Calculated properties

Within DFT-r2SCAN, PtAs in #194 is found to have a volume per atom of 17.8 Å³/atom.

Si2Ge3C in #156 was studied in MACE-MPA-0 (machine-learned potential), where its stiffness matrix element C44 equals 28.77 GPa, its Poisson's ratio (Voigt–Reuss–Hill average) equals 0.339, its HV (empirical estimate) equals 4.856 GPa, its speed of sound (longitudinal, polycrystalline) equals 5.557 km/s, its vt (polycrystal) equals 2.742 km/s and its Debye temperature from elastic wave velocities equals 346.5 K.

Within DFT (LDA), KInI3 in #148 is found to have a volume per atom of 40.4 Å³/atom.

Within MS-PBEl, TaNi3Si5 in Imm2 is found to have an electronic density of states near the Fermi level (within about 0.2 eV) of 0.447 states/eV per atom.

Within LAK, Ba2BO3Br in #150 is found to have a volume per atom of 25.1 Å³/atom.

Within PET-MAD-S 1.6 (machine-learned potential), SiGe10C3 in #44 is found to have a volume per atom of 17.9 Å³/atom.

Within DFT-PBEsol, CoPdInSb in Pmn21 is found to have a theoretical density of 9.473 g cm⁻³, an average nearest-neighbor distance of 2.553 angstrom, a cell parameter a of 3.526 angstrom, a lattice parameter b of 6.307 angstrom, a c-axis lattice parameter of 6.335 angstrom and a ⟨d⟩ from the Pd site to its 10 NNs of 2.839 angstrom.

Within MACE-MPA-0 (machine-learned potential), YMn2Co2 in I4/mmm (remark: not the ground state) is found to have a lowest optical-branch frequency at the BZ center (negative for an imaginary mode) of 119.8 1/cm.

CuInSn in #160 was studied in DFT-r2SCAN, where its formation energy equals 0.19 eV/atom.

Within TPSS, Mn2FeGaN in #123 is found to have an electronic density of states near the Fermi level (within about 0.2 eV) of 0.911 states/eV per atom, a degree of spin polarisation around EF of -51.93 % and a largest on-site spin moment of 2.954 Bohr magnetons.

Within DFT-PBEsol, L12 Mn3Ge (+0.8% isotropic strain within the (111) plane) is found to have a volume per atom of 11.7 Å³/atom.

NbVO5 in #129 was studied in DFT-PBEsol, where its Hill-averaged shear modulus GH equals 47.38 GPa, its VRH Young's modulus equals 122.1 GPa, its stiffness matrix element C11 equals 228.6 GPa, its stiffness matrix element C12 equals 64.83 GPa and its stiffness matrix element C13 equals 54.45 GPa.

Within PBEsol+SOC, W3Pt in #223 is found to have an electronic density of states near the Fermi level (within about 0.2 eV) of 0.918 states/eV per atom.

Cr5Co3 in #65 was studied in DFT-PBEsol, where its speed of sound (longitudinal, polycrystalline) equals 7.038 km/s, its vt (polycrystal) equals 3.701 km/s and its Debye temperature from elastic wave velocities equals 558.3 K.

Na2LiPSe4 in #82 was studied in DFT-r2SCAN, where its directionally averaged hole effective mass (harmonic mean) equals 0.949 m0 and its median of the energy distribution of optical transitions equals 6.029 eV.

Within DFT-r2SCAN, Pd8Ag3 in C2/m is found to have a theoretical density of 11.39 g cm⁻³, an average nearest-neighbor distance of 2.778 angstrom, a cell parameter a of 8.939 angstrom, a lattice parameter b of 3.962 angstrom, a c-axis lattice parameter of 9.988 angstrom and a conventional unit-cell parameter β of 104.5 degrees.